Crystal; Symmetry; Case; Theory; Remark; Result
a-In-Zn-O (cation ratio In:Zn = 1:1); -; "H atom (neighbours Zn at 1.83 Å (which has 4 O), In at 1.95 Å (5 O), In at 2.00 Å (5 O); nearest O at 2.36 and 2.37 Å) at an O vacancy holding one H (charge -1; as H on metal; the missing O was bonded to 3 In and 1 Zn; nearest metals In at 1.7 Å, In at 2.3 Å, In at 2.5 Å, In at 2.5 Å and Zn at 3.5 Å)"; LAK on r2SCAN geometries; "such values missed their lab check, which had only other elements; a learned potential made the glass; it may ionize in a larger cell; metals trap two of the electrons, and in HSE06 such forms are almost never as stable as charge +1"; "electric quadrupole coupling constant C_Q of the ²H nucleus -0.041 MHz; EFG asymmetry parameter η 0.66"
gaseous Ru(O2CH)3⁺; -; triplet, cation of: tris(formato)ruthenium; ωB97X-D3(BJ); -; "Hirshfeld charge q(Ru) 0.89 e; Hirshfeld charge on each formato ligand 0.04 e; Hirshfeld spin population ρ_spin(Ru) 1.62; lowest Hirshfeld spin population on one formato ligand 0.11; highest Hirshfeld spin population on one formato ligand 0.13"
Zr_Hf at the head-to-tail 90° (011) DW in o-HfO2 (Pca21); -; a twin that exchanges b and c, by the operation (a,c,b), charge 0, defect at (0, 0, 0) of the non-polar parent's cell, one defect per 74 Å² of wall; r2SCAN+rVV10; not checked against measurements; "E_bind (defect–wall, positive when attractive) 0.002 eV; absolute energy difference between the two domains 0.000 eV"
substitutional F at the Si site 2.5 Å below the Ni/Si-terminated NiSi(111) surface; -; axes b < a < c; RPBE on rescaled rev-vdW-DF2 geometries; the same calculation in rev-vdW-DF2 missed its lab check on pure metals; "substitution energy of F for Si (F referenced to gas-phase HF minus ½ H2, Si to solid Si) 3.03 eV; solute segregation energy (zero at the corresponding site 4.9 Å deep, negative where this site is more stable) 0.10 eV"
amorphous InGaZnO4 generated with a cooling rate of 270 K/ps; -; "13 O atoms (those within 4 Å of the defect) at interstitial H (charge -1; as H on metal; nearest metals Zn at 1.6 Å, Zn at 1.8 Å, In at 2.7 Å, Zn at 3.2 Å and Zn at 3.6 Å)"; r2SCAN; "not checked against measurements; a learned potential made the glass; the structure isn't a minimum in HSE06; usually not the lowest form at this charge; without the cell's charged background, about 0.2 eV higher per unit of positive charge"; mean initial-state O 1s core-level shift (CLS) in binding energy vs. the same atoms without the defect -0.22 eV
tetragonal Ta2Si; I4/mcm; -; r2SCAN; not checked against measurements; "Schottky defect formation energy per formula unit, non-interacting defects 8.20 eV; E_f of an antisite pair at infinite separation 6.35 eV; formation energy of an Ta Frenkel pair (isolated vacancy and interstitial) 10.92 eV; formation energy of an Si Frenkel pair (isolated vacancy and interstitial) 8.05 eV"
gas-phase dissociative electron attachment e⁻ + CH2OMe → CH3OCH⁻ + H; -; parent molecule: methoxymethyl radical; ωB97M-V//ωB97X-D3(BJ); not checked against measurements; thermochemical threshold at 0 K 3.73 eV
SiH2Cl2 adsorbed on hydroxylated anatase TiO2(001), with 4.7 terminal OH per nm²; -; coverage 0.78 per nm², intact; r2SCAN+rVV10; "not checked against measurements; partly dissociated, with a bond stretched by over 18%; the real surface's reconstruction is left out"; adsorption energy (negative if bound) -0.82 eV
InEt3 adsorbed on α-cristobalite SiO2(101) with 4.9 single silanols per nm²; -; coverage 0.61 per nm², intact; HSE06-D3//r2SCAN+rVV10; the same calculation in r2SCAN+rVV10 missed its lab check; adsorption energy (negative if bound) -1.06 eV
amorphous In-Ga-Zn-O (In:Ga:Zn = 3:1:2); -; Ga atom (bonded to 4 O at 1.84 to 1.91 Å), defect-free, quenched sample 3; HSE06 on r2SCAN geometries; "such values missed their lab check; a learned potential made the glass; the sign means little, as η is near 1"; nuclear quadrupole coupling constant C_Q of ⁷¹Ga -15.4 MHz
pristine Ru(0001); -; C atom (bonded to H and 2 C, and to Ru of the surface) of intact adsorbed hexafluoroacetylacetone (enol), coverage 0.99 per nm²; r2SCAN+rVV10; -; "length of the C–H bond 1.09 angstrom; shortest C–C bond length 1.44 angstrom; longest C–C bond length 1.47 angstrom; distance from adsorbate C to the bonded surface Ru atom 2.25 angstrom; z coordinate relative to the highest non-hydrogen atom of the slab without adsorbate 2.1 angstrom"
O-deficient site (V_O) with 2 F added, close to the a-HfO2/a-SiO2 interface; -; 0.3 Å into the amorphous HfO2 from interface 1; r2SCAN; "one site in one model; a lower structure may be missing; not checked against measurements"; "E_b relative to 2 free F atoms (positive if bound), E_F at the VBM of a-HfO2 6.54 eV; total detachment energy of 2 F to free atoms, Fermi level at midgap of amorphous HfO2 10.99 eV"
a-HfO2 with an OH site density of 6.7 sites/nm²; -; reaction O-H* + RuCp2 → O-Ru(C5H5)* + CpH (RuCp2 = bis(cyclopentadienyl)ruthenium), 1.19 nm² cell, gas at 10 Pa; transition-state theory on r2SCAN+rVV10; "not checked against measurements; one patch of a glass that a learned potential made"; "E_A (Arrhenius) for volatile product desorption at 250 °C 1.11 eV; log10 of the frequency factor for desorption of the gaseous product in s⁻¹ at 250 °C 18.0; log10 of the desorption rate constant of the gaseous product in s⁻¹ at 250 °C 7.4"
amorphous In-Zn oxide (In:Zn = 1:2); -; "In atom (neighbours O at 2.04, 2.05, 2.15 and 2.15 Å; nearest metal In at 2.86 Å; 4.06 Å from the defect) at an O vacancy (charge +1; the missing O was bonded to 2 In and 2 Zn; nearest metals Zn at 2.1 Å, Zn at 2.2 Å, In at 2.3 Å, In at 2.6 Å and Zn at 3.3 Å)"; HSE06 on r2SCAN geometries; "a learned potential made the glass; it may ionize in a larger cell; this form is never the stable one in HSE06"; "s-like net spin within the atom's PAW radius 0.047 electrons; α minus β p-electron population in the atom's PAW sphere 0.031 electrons; n_d↑ − n_d↓ in the atom's PAW sphere 0.013 electrons"
clean Si-Co-Si trilayer-terminated CoSi2(111) with adsorbed HCl; -; coverage 0.91 per nm², intact; rev-vdW-DF2; not checked against measurements; adsorption energy (negative if bound) -0.21 eV
SiHCl3(ads) on Si-terminated t-MoSi2(112) (O precoverage = 12.1 nm⁻²); -; 1.24 nm² cell; rev-vdW-DF2; "the surface itself rearranges; the layer has a lower arrangement that the search missed; may include a further rebuilding of the surface"; "q_ads (Bader) 0.07 e; change in work function due to adsorption -0.53 eV; upper end of the adsorbate's harmonic vibrational spectrum 2262 cm^-1"